First-principles data

Task: estimate the LDA (VWN) result for Au1 Ga1 Sn1 in F-43m.
Answer: DOS near EF (about ±0.2 eV) 0.349 states/eV per atom and mean Fermi speed 10.52 10⁵ m/s

Q: What does WC give for Cu2 Ga1 Ti1 in Fm-3m?
A: The DOS near EF (about ±0.2 eV) is 0.417 states/eV per atom and the mean Fermi speed is 5.003 10⁵ m/s.

Q: What does revTPSS give for Al1 Ga3 N2 Sb2 in Cmm2?
A: The DOS near EF (about ±0.2 eV) is 0.269 states/eV per atom.

Q: What does r²SCAN give for Ge2 Mo2 Ta1 Zr1 in P4mm?
A: The DOS near EF (about ±0.2 eV) is 0.657 states/eV per atom.

Q: What does r²SCAN-L give for V2Ni in Fmmm?
A: The DOS near EF (about ±0.2 eV) is 1.042 states/eV per atom and the mean Fermi speed is 3.206 10⁵ m/s.

Task: estimate the optB86b-vdW result for Ag4 Ni1 Rh1 in I422.
Answer: DOS near EF (about ±0.2 eV) 0.660 states/eV per atom, near-EF spin polarization -26.67 % and largest atomic spin magnetic moment 0.585 μ_B

Task: estimate the LDA result for Cu1 Ir2 Nb1 in P4/mmm.
Answer: DOS near EF (about ±0.2 eV) 0.251 states/eV per atom and mean Fermi speed 5.120 10⁵ m/s

Q: What does MS-B86bl give for C3 Ge2 Si3 in Pm?
A: The DOS near EF (about ±0.2 eV) is 0.169 states/eV per atom.

Q: What does r²SCAN give for TiAl in Pm-3m (on the lattice of FeAl)?
A: The DOS near EF (about ±0.2 eV) is 0.615 states/eV per atom and the mean Fermi speed is 4.294 10⁵ m/s.

Q: What does PBEsol+SOC give for La1 O1 Y2 Zr1 in P4/mmm?
A: The DOS near EF (about ±0.2 eV) is 1.065 states/eV per atom.

Task: estimate the LDA result for YScAl6 in P-6m2.
Answer: DOS near EF (about ±0.2 eV) 0.384 states/eV per atom

Q: What does r²SCAN+rVV10 give for Cu2Sb-type manganese aluminum germanide (at a pressure of 5 GPa)?
A: The DOS near EF (about ±0.2 eV) is 0.298 states/eV per atom, the near-EF spin polarization is 41.65 % and the largest atomic spin magnetic moment is 2.457 μ_B.
As measured, MnAlGe (Cu2Sb type, P4/nmm) at ambient pressure has an ordered moment of 1.7 μB (for Mn, M(I) site).

Q: What does LDA give for Ba1 K1 O6 V2 in Fm-3m (in the unit cell of KBaTa2O6)?
A: The DOS near EF (about ±0.2 eV) is 0.268 states/eV per atom and the largest atomic spin magnetic moment is 0.000 μ_B.

Task: estimate the GGA-PBEsol result for B2 La1 O1 Rh2 in I4/mmm (under +3% shear between [110] and [001]).
Answer: DOS near EF (about ±0.2 eV) 0.357 states/eV per atom, E_strained − E_unstrained 3.265 meV per atom and stress in shear 2.794 GPa

Q: What does HSE06+D3(BJ) give for sudovikovite (platinum(IV) selenide) ([11-20] axis strained uniaxially by +1%) (remark: doubtful: it relaxed to a cell whose proportions differ from the given one's by over 8%)?
A: The DOS near EF (about ±0.2 eV) is 0.180 states/eV per atom, the mean Fermi speed is 3.944 10⁵ m/s, the E_strained − E_unstrained is 0.940 meV per atom and the σ (uniaxial, tension positive) is 1.556 GPa.

Task: estimate the revTPSS result for Hf1 Ni3 in Pm-3m (remark: doubtful: the average over energy may be far from the value at the Fermi level itself, and can even change the other way).
Answer: DOS near EF (about ±0.2 eV) 0.499 states/eV per atom

Task: estimate the r²SCAN result for Cu2 Ir1 in C2/m.
Answer: DOS near EF (about ±0.2 eV) 1.119 states/eV per atom

Task: estimate the BLYP result for C1 N3 Nb2 V2 in P4mm.
Answer: DOS near EF (about ±0.2 eV) 0.756 states/eV per atom

Q: What does r²SCAN+SOC give for Au1 Cu4 In1 in P3m1 (remark: doubtful)?
A: The DOS near EF (about ±0.2 eV) is 0.269 states/eV per atom.

Q: What does GGA-PBEsol give for As1 Ga2 In1 N2 in P3m1?
A: The DOS near EF (about ±0.2 eV) is 0.119 states/eV per atom, the modulus of rigidity (Hill average) is 45.44 GPa, the Hill-averaged Young's modulus is 119.7 GPa, the elastic tensor component C11 is 170.4 GPa, the elastic tensor component C12 is 76.81 GPa and the elastic tensor component C13 is 69.30 GPa.

Q: What does HSE12s+SOC give for Ge1 Mg1 Pd1 Pt1 in Pmmm?
A: The DOS near EF (about ±0.2 eV) is 0.335 states/eV per atom and the mean Fermi speed is 8.386 10⁵ m/s.

Q: What does LDA give for B1 zirconium(III) nitride (uniaxially strained by +2.4% along [001], zero transverse strain)?
A: The DOS near EF (about ±0.2 eV) is 0.324 states/eV per atom, the mean Fermi speed is 10.30 10⁵ m/s, the E_strained − E_unstrained is 11.78 meV per atom and the σ (uniaxial, tension positive) is 12.90 GPa.

Task: estimate the PBEsol+SOC result for NbCoNiAl in F-43m (at 6 GPa).
Answer: DOS near EF (about ±0.2 eV) 1.009 states/eV per atom, largest atomic spin magnetic moment 0.458 μ_B and largest absolute orbital contribution to an atom's magnetic moment 0.024 μ_B

Q: What does AM05 give for Au1 Pt2 Zn3 in P4/mmm (at a pressure of 1.5 GPa)?
A: The DOS near EF (about ±0.2 eV) is 0.260 states/eV per atom.

Task: estimate the LDA result for In1 Mg2 Ta1 in P4/mmm.
Answer: DOS near EF (about ±0.2 eV) 0.391 states/eV per atom and mean Fermi speed 4.895 10⁵ m/s

Task: estimate the vdW-DF-C09 result for Al1 Ni2 Pt2 in C2/m.
Answer: DOS near EF (about ±0.2 eV) 1.141 states/eV per atom

Task: estimate the HSE result for Sc4AsP2Te in Cmmm.
Answer: DOS near EF (about ±0.2 eV) 0.227 states/eV per atom

Q: What does MS0 give for Ag3 F2 H1 in P-3m1?
A: The DOS near EF (about ±0.2 eV) is 0.073 states/eV per atom.

Task: estimate the r²SCAN result for TaNbMo8 in Cmmm.
Answer: DOS near EF (about ±0.2 eV) 0.450 states/eV per atom

Q: What does LDA give for HfNi4Al3 in P4/mmm?
A: The DOS near EF (about ±0.2 eV) is 0.473 states/eV per atom.

Task: estimate the optB88-vdW+SOC result for Fe3 V1 Zr2 in R-3m (at a pressure of 8 GPa).
Answer: DOS near EF (about ±0.2 eV) 1.148 states/eV per atom, largest atomic spin magnetic moment 1.149 μ_B and largest absolute orbital contribution to an atom's magnetic moment 0.048 μ_B

Task: estimate the r²SCAN result for HfNb3N4 in Pmm2.
Answer: DOS near EF (about ±0.2 eV) 0.375 states/eV per atom